Simulation summary

1. Ba3NiSb2O9 in P-3m1, tin dopant on an antimony site (SnSb), on 1 of 4 sublattice sites: DFT (PBEsol) (remark: doubtful: the moment doesn't fit the electron count, so bands are partly filled on this k-mesh) average DOS within approximately ±0.4 eV of the Fermi level 0.269 states/eV per atom, spin polarization around the Fermi energy -35.21 %, net spin magnetization integrated over the cell 3.22 Bohr magnetons, largest atomic spin magnetic moment 1.613 Bohr magnetons
2. Ni6Mn5Fe in C2/m: HSEsol calculated Eg 0.0 eV
3. MnFe3Co2Ni4 in Pmm2: r2SCAN meta-GGA (remark: doubtful) cell volume per atom 11 A^3/atom
4. Li2TlCl3 in P-4m2: r2SCAN meta-GGA cell volume per atom 23 A^3/atom
5. Ag2Cu3F8 in C2/m, (110) face, 10.2-Å-thick slab: r2SCAN meta-GGA surface formation energy 0.3 J/m2
6. CaZnGa3, film with its surfaces parallel to the (100) planes, ≈8-Å-thick layer: r2SCAN meta-GGA (remark: doubtful) average DOS within approximately ±0.2 eV of the Fermi level 0.409 states/eV per atom
7. Pb2Sn2Te3Se in Cm: rev-vdW-DF2 calculated Eg 0.4 eV
8. CuGeNO in Pmc2_1: DFT (PBEsol) me* 0.52 m_e
9. MgAsTe2Br in C2/m: MACE-MPA-0 (machine-learned potential) cell volume per atom 33 A^3/atom
10. SrBi2O4 in R-3m, two-dimensional (2D) nanosheet, number of layers: 1: HSE06+D3 electron affinity χ 1.1 eV
11. Hf10VSnSb4 in C2, phosphorus dopant on an antimony site (P_Sb), on 1 of 8 sublattice sites: r2SCAN meta-GGA energy of substitution -0.7 eV
12. TaNb2Mo5 in I4/mmm, Hf substituting for Nb, 1 in 8: DFT (PBEsol) energy of substitution 0.2 eV
13. Y3Pd2 in P4/mbm: HISS calculated Eg 0.0 eV
14. AuCuSeS3 in P2_1/m, (001) face, 22.9-Å-thick slab: HSE03+SOC electron affinity χ 4.4 eV
15. Nb6Mn5Ru in Immm, (001) face, 12.9-Å-thick slab: PET-OMat-S (machine-learned potential) surface formation energy 2.4 J/m2
16. trigonal LiNbO3, neutral fluorine interstitial defect (F_i), 40 atoms/cell: DFT (PBEsol) net spin magnetization integrated over the cell 1 Bohr magnetons, largest atomic spin magnetic moment 0.378 Bohr magnetons